DFT results

Sn3Bi3Sb (P-1) by HSE06 → calculated band gap 0.00 eV